DFT results

| Crystal | Case | Functional | Remark | ⁸⁹Y Fermi contact coupling a_iso [MHz] | Anisotropic ⁸⁹Y hyperfine parameter b (A∥ = a + 2b) [MHz] |
|---|---|---|---|---|---|
| cubic yttrium(III) oxide | germanium at the yttrium position neighboring calcium at the yttrium position (Ge_Y–Ca_Y), charge +2, spin 1, on the Y site with 6 O at a mean 2.28 Å and the Y site with 6 O at a mean 2.28 Å, about C1 symmetry, nucleus: Y with 6 O at 2.20 to 2.46 Å, 4.7 Å from the atom with the most spin | r²SCAN on HSE06 geometries | the isotropic part lacks core polarization | 4.17 | 0.10 |